compound	system	method	remark	initial-state contribution to the In 1s binding energy shift from the average over In atoms in the defect-free film [eV]
amorphous InGaZnO4 of low density (5.53 g/cm³)	In atom (neighbours O at 2.16, 2.19, 2.21, 2.21, 2.23 and 2.32 Å; nearest metal Zn at 3.04 Å), defect-free, quenched sample 2	r²SCAN	not checked against measurements; a learned potential made the glass	0.20